Q: What does r2SCAN+SOC give for Hf₂TiV₃In₂C₂ [Fmmm]?
A: The volume is 15.2 Å³ per atom.

Q: What does DD-r2SCANH give for CsGaCdBr₆ [P312] (at the lattice parameters of CsScCdBr₆)?
A: The calculated smallest direct gap is 5.282 eV.

Task: estimate the DFT-r2SCAN result for CaLaSe2 [P4/mmm].
Answer: elastic Debye temperature 294.8 K

In the lab, WTe2 (1T', 6-layer polytype) shows a band gap of 0.06 eV (quantum spin Hall monolayer on bilayer graphene/6H-SiC, scanning tunneling spectroscopy).
Task: estimate the DFT-HSE06 result for 2H-WTe₂ [P6₃/mmc] (uniaxial [0001] strain of +1.6%, laterally clamped) (remark: doubtful: the k-points may have missed a band edge, or a crossing of bands).
Answer: calculated band gap 1.36 eV

Q: What does DFT-r2SCAN give for In₆N₃PAs₂ [P31m] (pressure: 6 GPa)?
A: The calculated band gap is 0.00 eV.

Task: estimate the MACE-MPA-0+D3(BJ) (machine-learned potential) result for Cs₂FeF₅ [P4/mmm].
Answer: bulk modulus 22 GPa

Task: estimate the HLE16 result for CsBaAs [P4/nmm] (remark: doubtful).
Answer: hole mass (harmonic mean over directions) 2.252 m_e

Task: estimate the MACE-MPA-0 (machine-learned potential) result for IrAl₂ [P6̄2m].
Answer: bulk modulus 183 GPa

Q: What does DFT-PBEsol give for TaNbCu₃Al₃ [P4mm]?
A: The volume is 14.5 Å³ per atom.

Q: What does TASK give for H3F2 [P1]?
A: The calculated smallest direct gap is 12.44 eV.

Task: estimate the DFT-r2SCAN result for BaZrN₂ [P4/nmm].
Answer: static dielectric constant 30.1

Task: estimate the DFT-r2SCAN result for Lu5YO9 [P3m1].
Answer: electron effective mass 0.45 electron masses

Task: estimate the DFT-r2SCAN result for Cs3RbSe2 [P-4m2].
Answer: lowest optical phonon at the zone centre (negative if imaginary) 39.58 cm⁻¹, mean lattice thermal conductivity at 300 K 0.898 W/(m K), lattice thermal conductivity across the c axis at 300 K 0.923 W/(m K), lattice thermal conductivity along the c axis at 300 K 0.850 W/(m K) and mean lattice thermal conductivity at 300 K with a single isotope of each element 0.899 W/(m K)

Task: estimate the revTPSS result for ordered In₀.₇₅Ga₀.₂₅Sb [R3̄m].
Answer: density of states within about 0.2 eV of the Fermi level 0.620 states/eV per atom

Q: What does MACE-MPA-0 (machine-learned potential) give for L12 Fe₃Pt (-1.2% isotropic strain within the (110) plane)?
A: The lowest optical phonon at the zone centre (negative if imaginary) is 128.9 cm⁻¹.

Q: What does DFT-PBEsol give for LiNa₂BiBr₆ [R3]?
A: The volume is 31.0 Å³ per atom.

Task: estimate the PET-MAD-S 1.6 (machine-learned potential) result for Ti₂ZnGe [P4/mmm].
Answer: bulk modulus 123 GPa

Task: estimate the LDA (VWN) result for BeZn₂S₃ [P3m1].
Answer: calculated band gap 2.57 eV

Task: estimate the PET-OMAD-S (machine-learned potential) result for Ga₃AlP₂As₂ [Pmm2] (pressure: 0.5 GPa).
Answer: volume 21.3 Å³ per atom

Q: What does DFT-r2SCAN give for RbBaAs [P4/nmm]?
A: The volume is 43.9 Å³ per atom.

Task: estimate the PBEsol+D3 result for CaBi₂S₄ [R3̄m].
Answer: hole mass (harmonic mean over directions) 0.262 m_e

Q: What does r2SCAN+D3(BJ) give for alpha-As₂Te₃ (ε_[001] = -1.5%, uniaxial)?
A: The energy relative to the unstrained cell is 0.765 meV/atom and the uniaxial stress, positive in tension is -0.568 GPa.

Task: estimate the DFT-PBEsol result for MgCd2Be2Te5 [I-4m2] (+3.38% shear strain between [001] and [110]) (remark: without LO-TO splitting).
Answer: highest zone-center phonon 460 cm⁻¹

Q: What does rMS-RPBEl give for LaTaAs2 [R-3m]?
A: The volume is 22.3 Å³ per atom.